With r2SCAN, we obtain for O$_{9}$PbW$_{3}$ (#38) a cell volume per atom of 14.2 A^3/atom.